| formula | system | functional | remark | result |
|---|---|---|---|---|
| water attack on the SiN_x model cluster Si(NH₂)₃-N(SiH₃)₂ in the aqueous phase with rupture of the Si–N bond | 3 further explicit waters, in pure water, associative path | PBE0-D3(BJ)/SMD//B3LYP-D4 | this method missed its lab check; probably overstates the barrier, as another protonated group would leave first; ωB97M-V's Si-N barriers are far below those from measured etch rates | Gibbs energy of activation at 25 °C taken as the largest increase from the reactants or any preceding minimum on or off the reaction path 92.2 kJ/mol; decadic logarithm of the Eyring–Polanyi rate per bond in s⁻¹ at 25 °C in neat water -3.4 |
| aqueous-phase hydrolysis of the Al-N linkage by water in the Al(OH)₂(H₂O)-NHAl(OH)₂(H₂O) cluster representing AlN | 3 further explicit waters, in pure water, hydrolysis | ωB97M-V/C-PCM//B3LYP-D4 | this method missed its lab check; the metal has fewer neighbors than in many solids, so may react far more easily than its film; the metal may hold too few waters; ωB97M-V's barriers on metals are below measured ones; forms with a further bridge, which can be much lower, were left out | maximum Gibbs energy rise from the reactants or any minimum to a later transition state at 25 °C 58.1 kJ/mol; decadic logarithm of the Eyring–Polanyi rate per bond in s⁻¹ at 25 °C in neat water 2.6 |
| Ge–O bond cleavage by aqueous F⁻ in Ge(OH)₃-OSi(OH)₃ (a cluster model of SiGe oxide) | 3 further explicit waters, etchant at 1 mol/L, associative path | ωB97M-V/SMD//B3LYP-D4 | this method missed its lab check | maximum Gibbs energy rise from the reactants or any minimum to a later transition state at 25 °C 64.3 kJ/mol; decadic logarithm of the Eyring–Polanyi rate per bond in s⁻¹ at 25 °C with etchant at 1 mol dm⁻³ 1.5; log10 of the dilute-limit bimolecular TST rate constant per bond in M⁻¹ s⁻¹ at 25 °C 3.8 |
| aqueous cleavage of the Si-O bond of SiH-O at a corner of the cage Si4O6, whose other corners bear H (a cluster model of hydrogen silsesquioxane) by HF2⁻ | 3 further explicit waters, etchant at 1 mol/L, associative path | ωB97M-V/SMD//B3LYP-D4 | this method missed its lab check; rough, as its top isn't a saddle | maximum Gibbs energy rise from the reactants or any minimum to a later transition state at 25 °C 32.5 kJ/mol; decadic logarithm of the Eyring–Polanyi rate per bond in s⁻¹ at 25 °C with etchant at 1 mol dm⁻³ 7.1; log10 of the dilute-limit bimolecular TST rate constant per bond in M⁻¹ s⁻¹ at 25 °C 7.1 |
| cleavage by HF in water of the Si–N bond of a corner SiF-NH unit in the silicon nitride cage cluster Si₄(NH)₆ with its remaining corners capped by H | 3 further explicit waters, etchant at 1 mol/L, associative path | LC-ωPBE-D3(BJ)/SMD//B3LYP-D4 | this method missed its lab check; ωB97M-V's Si-N barriers are far below those from measured etch rates | maximum Gibbs energy rise from the reactants or any minimum to a later transition state at 25 °C 31.5 kJ/mol; decadic logarithm of the Eyring–Polanyi rate per bond in s⁻¹ at 25 °C with etchant at 1 mol dm⁻³ 7.3 |
| aqueous cleavage of the Si-O bond of Si(OH)-O at a bridgehead of the cage Si(OSiH2O)3SiH (a cluster model of SiO2) by HF with H3O⁺ | 3 further explicit waters, etchant at 1 mol/L, its parts already together, an alternative to the lowest path found, associative path | LC-ωPBE-D3(BJ)/SMD//B3LYP-D4 | this method missed its lab check | maximum Gibbs energy rise from the reactants or any minimum to a later transition state at 25 °C 80.8 kJ/mol |
| aqueous cleavage of the Si-O bond of Si(OH)-O at a corner of the cube Si8O12, whose other corners bear H (a cluster model of SiO2) by HF with H3O⁺ | 3 further explicit waters, etchant at 1 mol/L, its parts already together, associative path | r2SCAN-D4/SMD//B3LYP-D4 | this method missed its lab check | maximum Gibbs energy rise from the reactants or any minimum to a later transition state at 25 °C 86.3 kJ/mol; log10 k (Eyring, per bond, k in s⁻¹, 25 °C, 1 M preassociated etchant) -2.3 |
| breaking of the Si–O bond by an aqueous HF₂⁻ ion in a Si(NH₂)(OH)₂-OSiH₃ cluster representing silicon oxynitride | 3 further explicit waters, etchant at 1 mol/L, an alternative to the lowest path found, associative path | PBE0-D3(BJ)/SMD//B3LYP-D4 | this method missed its lab check | maximum Gibbs energy rise from the reactants or any minimum to a later transition state at 25 °C 71.4 kJ/mol |